Calculated properties

DFT-r2SCAN predicts that a neutral Cu vacancy in Ti2MnPt2CuAl2 (space group P-4m2) (32-atom cell, from the pure elements) has a ΔE_f of -0.06 eV. DFT-r2SCAN predicts that Bi incorporated on the Ge sublattice (site 2 of 6) in monoclinic Ge₆Si₅C (space group Pm) (1 in every 12 substituted) has a length of lattice vector a of 6.671 Å, a b lattice parameter of 3.881 Å, a c of 9.415 Å, an average distance from the dopant site to its 4 nearest neighbors of 2.620 Å and a relative change in volume per atom of 3.327 %. DFT-r2SCAN predicts that Mn incorporated on the Al sublattice (12-fold site) in ε-Fe₅Al₈ (1 in every 16 substituted) (remark: doubtful) has a net spin magnetisation per cell of 21.33 μB. DFT (LDA) gives hexagonal Mg₃Ni₂PdGa₃ (space group P6̄) (remark: doubtful: it includes the strain energy of another functional's geometry) a heat of formation of -0.40 eV atom⁻¹. PET-OMAD-S (machine-learned potential) predicts that a neutral In vacancy (site 2 of 2) in monoclinic In₃Al₂As₅ (space group C2/m) (30-atom simulation cell, with respect to the elemental phases) has a ΔE_f of 1.40 eV. rMS-RPBEl gives hexagonal Ca₃InN₃ (0001) (space group P6₃/m) (12.5-Å-thick slab) a VBM depth below vacuum of 3.77 eV. r²SCAN+D3(BJ) predicts that neutral N on the C site (site 2 of 3) in monoclinic Hf₈C₄N₃ (space group C2/m) (30 atoms per supercell) has a density of electronic states g(E) within roughly 0.4 eV on either side of the Fermi level of 0.213 states/eV per atom. DFT-r2SCAN predicts that rhombohedral SnGeSeTe (010) (space group R3m) (8.3-Å-thick slab) has an EA of 4.01 eV. DFT-HSE06 predicts that monoclinic Sc₂MnNiO₆ (010) (space group P2₁/c) (5.3-Å-thick slab) (remark: not the ground state) has a magnetic moment of 0.50 μB per atom. DFT-HSE06 gives trigonal YCu₂As₂ (112̄0) (space group P3̄m1) (4.0-Å-thick slab) (remark: doubtful: it includes the strain energy of another functional's geometry) a specific surface energy of 0.82 J/m². HISS+SOC gives monoclinic RbNaZnS₂ (space group C2/c) a computed E_gap of 3.87 eV. DFT (LDA) gives the (010) surface of alpha-RuP4 (space group P21/c) (4.7 Å film) an EA of 5.18 eV. DFT (LDA) gives monoclinic CaMnF₆ (space group C2/m) a magnetic moment of 0.38 μB per atom. DFT-PBEsol gives As incorporated on the P sublattice in trigonal PNO (space group P3₂) (1 in every 18 substituted) (remark: doubtful: the cell isn't fully relaxed) an energy of substitution of 3.29 eV. DFT (LDA) predicts that tetragonal SrCoSi (100) (space group P4/nmm) (5.8-Å-thick slab) has a vacuum work function of 2.91 eV. OFR2 predicts that a neutral Y vacancy (next to 2 B and 4 Se) in tetragonal Y₅BSe₄ (space group I4/m) (40-atom simulation cell, with respect to the elemental phases) (remark: doubtful: it includes the strain energy of another functional's geometry) has a ΔE_f of 3.10 eV. r²SCAN+rVV10 predicts that Cu2InAlO4 (space group Imm2) has a computed largest E_g near the Fermi energy of 1.360 eV and a computed energy gap between occupied and unoccupied states of 1.360 eV. DFT-PBEsol predicts that monoclinic Ca₂Nb₂O₇ (space group C2/m) (remark: without LO-TO splitting) has a highest Γ-point phonon frequency of 865 cm⁻¹. DFT-r2SCAN predicts that orthorhombic MgZn₂S₂Te (100) (space group Imm2) (10.0-Å-thick slab) has a computed minimum direct band gap of 2.146 eV. DFT-r2SCAN predicts that Zn incorporated on the In sublattice in monoclinic InGaAlN₃ (space group Cc) (1 in every 6 substituted) has an energy of substitution of 1.72 eV. AM05 predicts that monoclinic Y₃GeTe₂ (010) (space group C2/m) (19.0-Å-thick slab) has a density of electronic states g(E) within roughly 0.2 eV on either side of the Fermi level of 0.386 states/eV per atom. DFT-PBEsol predicts that Hg incorporated on the Au sublattice in orthorhombic FrAuSe (space group Cmcm) (12.5% Hg doping) has a net spin magnetisation per cell of 1 μB and a largest local magnetic moment (spin contribution) of 0.196 μB. TASK gives a (001)-oriented film of GaBr₂ (around 10 Å in thickness) an EA of 2.92 eV. DFT-HSE06 gives the (11-20) surface of HfZr3Sb2P2 (space group P3m1) (9.5 Å film) a vacuum work function of 4.03 eV.